Calculated properties

r²SCAN predicts that the barium indium gallium germanide Ba$_2$InGa$_4$Ge$_3$ in P$\bar{4}$m2 has an average QTAIM atomic volume of Ba of 26.7 Å^3, an average QTAIM atomic volume of In of 25.4 Å^3, an average QTAIM atomic volume of Ga of 20.9 Å^3 and an average QTAIM atomic volume of Ge of 25.4 Å^3.
r²SCAN predicts that intermetallic MgHfNi$_2$Bi$_2$ in I$\bar{4}$2d has an average QTAIM atomic volume of Mg of 6.4 Å^3, an average QTAIM atomic volume of Hf of 15.6 Å^3, an average QTAIM atomic volume of Ni of 18.0 Å^3 and an average QTAIM atomic volume of Bi of 30.5 Å^3.
r²SCAN gives intermetallic Ca$_2$AgAu$_4$Al$_3$ in P$\bar{4}$m2 an average QTAIM atomic volume of Ca of 14.5 Å^3, an average QTAIM atomic volume of Ag of 20.9 Å^3, an average QTAIM atomic volume of Au of 31.6 Å^3 and an average QTAIM atomic volume of Al of 10.0 Å^3.
r²SCAN gives MgRh2In in Fm-3m an average QTAIM atomic volume of Mg of 5.2 Å^3, an average QTAIM atomic volume of Rh of 20.8 Å^3 and an average QTAIM atomic volume of In of 15.6 Å^3.
r2SCAN+rVV10 gives the thallium niobium bromide Tl$_2$Nb$_3$Br$_9$ in C2/m an average QTAIM atomic volume of Tl of 31.9 Å^3, an average QTAIM atomic volume of Nb of 14.8 Å^3 and an average QTAIM atomic volume of Br of 32.2 Å^3.
r2SCAN+U gives the barium vanadium fluoride Ba$_2$V$_3$F$_{10}$ in C2/m an average QTAIM atomic volume of Ba of 23.2 Å^3, an average QTAIM atomic volume of V of 10.1 Å^3 and an average QTAIM atomic volume of F of 13.5 Å^3.
r2SCAN+rVV10 predicts that the rubidium lutetium manganese sulfide RbLuMnS$_3$ in Cmcm has an average QTAIM atomic volume of Rb of 27.4 Å^3, an average QTAIM atomic volume of Lu of 13.7 Å^3, an average QTAIM atomic volume of Mn of 12.7 Å^3 and an average QTAIM atomic volume of S of 31.7 Å^3.
r²SCAN predicts that cubic perovskite NaTaO$_3$ has an average QTAIM atomic volume of Na of 8.8 Å^3, an average QTAIM atomic volume of Ta of 8.8 Å^3 and an average QTAIM atomic volume of O of 14.6 Å^3.
r2SCAN+rVV10 predicts that C$_{16}$H$_{11}$F$_3$O in P$\bar{1}$ has an average QTAIM atomic volume of C of 10.2 Å^3, an average QTAIM atomic volume of H of 6.1 Å^3, an average QTAIM atomic volume of O of 18.3 Å^3 and an average QTAIM atomic volume of F of 15.3 Å^3.
r²SCAN predicts that intermetallic FeCoGaAl in I$\bar{4}$m2 has an average QTAIM atomic volume of Fe of 14.3 Å^3, an average QTAIM atomic volume of Co of 15.0 Å^3, an average QTAIM atomic volume of Ga of 12.8 Å^3 and an average QTAIM atomic volume of Al of 6.0 Å^3.
r²SCAN predicts that intermetallic CaLaAu$_4$ in I$\bar{4}$m2 has an average QTAIM atomic volume of Ca of 14.3 Å^3, an average QTAIM atomic volume of La of 21.9 Å^3 and an average QTAIM atomic volume of Au of 27.9 Å^3.
r²SCAN predicts that intermetallic ScPt$_2$In in Cmcm has an average QTAIM atomic volume of Sc of 10.1 Å^3, an average QTAIM atomic volume of Pt of 23.3 Å^3 and an average QTAIM atomic volume of In of 17.8 Å^3.
r2SCAN+rVV10 gives C$_{16}$H$_{16}$Cl$_2$O$_2$Sn in Cc an average QTAIM atomic volume of Sn of 15.7 Å^3, an average QTAIM atomic volume of H of 7.0 Å^3, an average QTAIM atomic volume of C of 11.1 Å^3, an average QTAIM atomic volume of O of 15.7 Å^3 and an average QTAIM atomic volume of Cl of 30.4 Å^3.
r2SCAN+U gives tetragonal perovskite Bi$_2$ZnVO$_6$ an average QTAIM atomic volume of Bi of 18.9 Å^3, an average QTAIM atomic volume of Zn of 10.1 Å^3, an average QTAIM atomic volume of V of 7.7 Å^3 and an average QTAIM atomic volume of O of 13.0 Å^3.
r²SCAN predicts that PbSn(PO4)2 in P21/c has an average QTAIM atomic volume of Pb of 22.6 Å^3, an average QTAIM atomic volume of Sn of 9.5 Å^3, an average QTAIM atomic volume of P of 2.8 Å^3 and an average QTAIM atomic volume of O of 15.0 Å^3.
r²SCAN gives tetragonal C8 N8 Ni2 W1 in No. 140 an average QTAIM atomic volume of Ni of 13.2 Å^3, an average QTAIM atomic volume of W of 10.7 Å^3, an average QTAIM atomic volume of C of 10.1 Å^3 and an average QTAIM atomic volume of N of 18.8 Å^3.